Computed values

crystal & symmetry & system & functional & result \\
\hline
Ca2RhP & No. 160 & - & r2SCAN+rVV10 & mean Bader basin volume (Ca) 26.9 Å³; mean Bader basin volume (Rh) 27.7 Å³; mean Bader basin volume (P) 24.2 Å³ \\
Hf3Zr3FeTe2 & No. 189 & - & r2SCAN & states at Fermi level with spin-orbit coupling 0.58 per eV per atom \\
La3Ag9Al2 & Immm & - & r2SCAN & mean Bader charge (La) 1.52 e; mean Bader charge (Ag) -0.66 e; mean Bader charge (Al) 0.66 e \\
AcP3N6 & Ibam & - & r2SCAN & calculated band gap 1.93 eV \\
ZnH4C4O4 & No. 15 & - & r2SCAN & mean Bader charge (Zn) 1.40 e; mean Bader charge (H) 0.07 e; mean Bader charge (C) 0.84 e; mean Bader charge (O) -1.27 e \\
CoV2Te6 & No. 12 & - & r2SCAN+rVV10 & electrons per atom (filled shells, Te 5p) 4.2; band centre from the Fermi level (filled shells, Te 5p) -3.01 eV \\
NpP2S6 & No. 84 & 237Np Mössbauer spectrum & r2SCAN+rVV10 & isomer shift against NpAl2 (Np) 1 mm/s \\
Ti8Zn2C3N3 & P-3m1 & - & r2SCAN & wavelength (dip in reflectance) 510 nm; reflectance (dip in reflectance) 45 % \\
NaGaPaCl6 & No. 163 & - & r2SCAN+rVV10 & magnetisation 0.044 T \\
Sc3ZrSn2N2 & No. 156 & - & r2SCAN & colour CIELAB (L*) 77; colour CIELAB (a*) -3; colour CIELAB (b*) 2; colour CIELAB (C*) 4 \\
GaZr2Te4 & No. 12 & - & r2SCAN+rVV10 & formation energy -0.82 eV per atom \\
Pt7Al & No. 225 & - & r2SCAN & shear modulus 67.0 GPa; Young's modulus 185 GPa; Poisson ratio 0.38; density 19.2 g/cm³; hydrostatic bulk modulus 258 GPa; universal anisotropy index 0.13 \\